| crystal | system | functional | remark | initial-state ΔBE(O 1s) vs. the O mean in the defect-free film [eV] | initial-state ΔBE(O 1s) vs. the same atom without the defect [eV] |
|---|---|---|---|---|---|
| reduced-density amorphous InGaZnO4 (ρ = 5.53 g cm⁻³) | O atom (of a hydroxyl; neighbours In at 2.13 Å (which has 4 O), In at 2.25 Å (6 O), In at 2.40 Å (6 O); H at 0.978 Å; 0.98 Å from the defect) at an O vacancy holding two H (charge +2; as one H on metal and a hydroxyl; the missing O was bonded to 2 In and 2 Zn; nearest metals In at 1.9 Å, In at 2.1 Å, Zn at 2.4 Å, Zn at 3.1 Å and Ga at 3.6 Å) | r²SCAN | not checked against measurements; a learned potential made the glass; without the cell's charged background, about 0.2 eV higher per unit of positive charge; with the core hole its sign may differ | 1.26 | 1.87 |